First-principles data

orthorhombic intermetallic AgAuPdSn (Pmn2$_1$)
functional: rSCAN
volume per atom: 17.8 Å^3/atom

SrH2 (Fm-3m)
functional: HSE06
theoretical E$_g$: 1.67 eV

Ba2AsPBr2 (P1), 1 + 1 superlattice
functional: SevenNet-l3i5 (machine-learned potential)
E$_{form}$: -1.02 eV atom⁻¹

MoSTe, 2D sheet
functional: r2SCAN+rVV10
remark: doubtful
conduction band minimum below the vacuum level: 3.32 eV

orthorhombic FeCoNi$_2$B$_4$ (iron cobalt nickel boride) (Pmm2), superlattice, 1/1 stacking
functional: PBE
remark: doubtful: it includes the strain energy of another functional's geometry
E$_{form}$: -0.27 eV atom⁻¹

GaAlSbAs (Cm), 2 + 2 superlattice
functional: PET-MAD-S 1.6 (machine-learned potential)
bulk modulus B$_0$: 58 GPa

tetragonal Pb$_2$CSi (P-4m2)
functional: r2SCAN+D3(BJ)
remark: doubtful: it includes the strain energy of another functional's geometry
E$_{form}$: 1.09 eV atom⁻¹

trigonal CdMnS$_2$ (cadmium manganese sulfide) (P3m1)
functional: LDA
total magnetic moment per atom: 1.25 μB per atom

TaWMo4 (Cmmm), 1 + 1 superlattice
functional: PET-MAD-S 1.6 (machine-learned potential)
VRH shear modulus G: 97.31 GPa
modulus of elasticity (Hill average): 248.5 GPa
Hill-averaged Poisson ratio: 0.277
polycrystalline longitudinal sound velocity: 4.954 km/s
transverse wave speed c$_T$ in a polycrystalline solid: 2.752 km/s
θ$_D$ from elastic constants: 361.2 K

hexagonal ordered Sn$_{0.5}$Si$_{0.5}$C (P6$_3$mc)
functional: PBEsol
hole effective mass (harmonic mean over directions): 0.471 mₑ

tetragonal NaAgCl$_2$ (sodium silver chloride) (P4/nmm), superlattice, 4/4 stacking
functional: r2SCAN
theoretical density: 3.898 g cm⁻³
average distance from each atom to its closest neighbor: 2.771 Å
cell parameter a: 3.931 Å
lattice parameter c: 22.24 Å
mean separation ⟨d⟩ between silver and its 6 closest neighbors: 2.776 Å
mean separation ⟨d⟩ between sodium and its 6 closest neighbors: 2.784 Å

Li2TeO3 (Cc)
functional: LDA
mean separation ⟨d⟩ between tellurium and its 3 closest neighbors: 1.904 Å